{"compound": "zinc-blende gallium monoarsenide", "system": "B incorporated on the As sublattice, charge -2, atom: Ga with 1 B at 2.08 Å and 3 As at 2.53 Å, 2.1 Å from the defect", "method": "r2SCAN", "ground-state Bader charge of Ga [e]": 0.60, "shift in the QTAIM atomic charge of Ga from its value in the defect-free crystal [e]": -0.07}
{"compound": "hexagonal gallium mononitride", "system": "Ru interstitial, charge +2, atom: Ga with 4 N at 1.82 to 2.09 Å and 1 Ru at 2.30 Å, 2.3 Å from the defect", "method": "r2SCAN", "ground-state Bader charge of Ga [e]": 1.56, "shift in the QTAIM atomic charge of Ga from its value in the defect-free crystal [e]": -0.05}
{"compound": "InGaZnO4 (amorphous, bare surface)", "system": "surface Ga atom (bonded to 3 O; 1.3 Å below the adsorbate-free surface's top heavy atom) beside reacted AlMe2Cl (split into CH3AlCl (on O) and CH3 (on O)), coverage 0.86 × 10¹⁴ cm⁻²", "method": "r2SCAN on r2SCAN+rVV10 geometries", "remark": "one small patch, and a learned potential made the glass; other products may be lower", "Bader charge on Ga in the ground state [e]": 1.34, "Bader charge on core-ionised Ga, counting the hole's positive charge [e]": 1.52}
{"compound": "β-gallia", "system": "C incorporated on the O sublattice, charge +4, on the O site with 3 Ga at 1.84 to 1.94 Å, atom: Ga with 4 O at 1.84 to 2.36 Å and 1 Ga at 2.55 Å, 1.1 Å from the defect", "method": "r2SCAN", "ground-state Bader charge of Ga [e]": 1.14, "shift in the QTAIM atomic charge of Ga from its value in the defect-free crystal [e]": -0.77}